First-principles data

Within PBEsol, Ti4GaSn (No. 187) (under biaxial strain of -3% in the (11-20) plane) (remark: without LO-TO splitting) is found to have a highest zone-center phonon frequency of 351 cm-1.

HfTi2V6Mn3 (Immm) was studied in PBEsol (remark: without LO-TO splitting), where its highest zone-center phonon frequency equals 309 cm-1.

LaRuCoB2 (No. 119) was studied in HSE06 (remark: without LO-TO splitting), where its highest zone-center phonon frequency equals 654 cm-1.

Within r²SCAN+D3(BJ), HfGe3S2Se6 (No. 6) (remark: without LO-TO splitting) is found to have a highest zone-center phonon frequency of 335 cm-1.

Within PBEsol, Ti2Cr (Cmcm) (-1.2% uniaxial strain along [010]) (remark: without LO-TO splitting) is found to have a highest zone-center phonon frequency of 276 cm-1.

potassium sulphide (K2S) (No. 136) was studied in PBEsol (remark: without LO-TO splitting), where its highest zone-center phonon frequency equals 194 cm-1.

Sr2TiGeO6 (No. 225) was studied in r2SCAN (remark: without LO-TO splitting), where its highest zone-center phonon frequency equals 827 cm-1.

KAlO2 (Pna21) was studied in HISS (remark: without LO-TO splitting), where its highest zone-center phonon frequency equals 936 cm-1.

Within r2SCAN, ordered Pb2BeS1.5Se1.5 (No. 12) (remark: without LO-TO splitting) is found to have a highest zone-center phonon frequency of 626 cm-1.

BaBi2Al2O7 (No. 155) (under biaxial strain of +0.75% in the (0001) plane) was studied in PBEsol (remark: without LO-TO splitting), where its highest zone-center phonon frequency equals 924 cm-1.

Within PBEsol, CdTl4Sb4Te (No. 160) (fixed CdTl4Sb4Se cell) (remark: without LO-TO splitting) is found to have a highest zone-center phonon frequency of 163 cm-1.

Mn2Co3Al (Cmmm) (+1.5% biaxial strain in the (100) plane) was studied in r2SCAN (remark: without LO-TO splitting), where its highest zone-center phonon frequency equals 374 cm-1.